- PbInClF2 [P21/m]: r²SCAN+rVV10 energy above the convex hull 102 meV atom⁻¹, E_coh per atom 3.68 eV atom⁻¹, density ρ 5.72 g/cm^3, formation enthalpy with spin-orbit coupling -1.839 eV atom⁻¹
- La3N2 [R-3m]: r²SCAN+rVV10 formation enthalpy -1.29 eV atom⁻¹
- In2SnAs3 [Imm2]: r²SCAN+rVV10 DOS at E_F with SOC 0.21 per eV per atom
- Ni2Pt2Cu [Immm]: r2SCAN occupation n_3d per Ni atom 8.7, occupied Ni 3d band center relative to the Fermi level -2.06 eV, occupation n_5d per Pt atom 9.1, occupied Pt 5d band center relative to the Fermi level -3.51 eV, occupation n_3d per Cu atom 9.7, occupied Cu 3d band center relative to the Fermi level -2.58 eV
- ordered CdSe0.5S0.5 [P-4m2]: r²SCAN+rVV10 hole effective mass m_h* in the (001) plane 0.75 mₑ, m_h* (∥ c) 0.81 mₑ
- YFeAl4 [P21/m]: r2SCAN mean net atomic charge of Y from Bader analysis 1.52 e, mean net atomic charge of Fe from Bader analysis -3.27 e, mean net atomic charge of Al from Bader analysis 0.44 e
- UFeGa5 [P4/mmm]: r2SCAN mean net atomic charge of U from Bader analysis 1.21 e, mean net atomic charge of Fe from Bader analysis -0.17 e, mean net atomic charge of Ga from Bader analysis -0.21 e
- Ti4Mn3Co [Pmmm]: r2SCAN principal component of the electric field gradient at the cobalt site 2.06 ×10²¹ V/m², EFG asymmetry (Co) 0.10, magnitude of C_Q(Co) 20.9 MHz, max. NQR freq. (Co) 4.47 MHz
- C26H24CoN10O4S4 [P-1]: r²SCAN+rVV10 mean Co Bader volume 9.0 Å3, mean C Bader volume 10.0 Å3, mean O Bader volume 18.0 Å3, mean N Bader volume 15.1 Å3, mean H Bader volume 4.8 Å3, mean S Bader volume 26.3 Å3
- BaB2Se4 [I4/m]: r2SCAN EFG asymmetry (Se) 0.54
- Mn3SiC [Cmcm]: r2SCAN logarithmic derivative of the magnetic moment with respect to volume 0.85, bulk modulus 186 GPa
- InTe2 [C2/m]: r²SCAN+rVV10 partial DOS of In 5s states at E_F per eV and In atom 0.030, partial DOS of In 5p states at E_F per eV and In atom 0.012, partial DOS of Te 5s states at E_F per eV and Te atom 0.002, partial DOS of Te 5p states at E_F per eV and Te atom 0.068
- Na2CeSc2Se6 [C2/m]: HSE06 theoretical minimum vertical gap between the valence and conduction bands 2.03 eV, theoretical E_g (with SOC) 1.75 eV, theoretical min. direct gap (incl. SOC) 1.84 eV
- RbTlW2O8 [P-3m1]: r2SCAN mean atomic volume 19.6 Å³ per atom
- K2Na2IrO4 [P21/c]: r2SCAN net magnetization 0.00 Bohr magnetons per atom
- Al8Ge [I4/mmm]: r2SCAN DOS at E_F 0.37 per eV per atom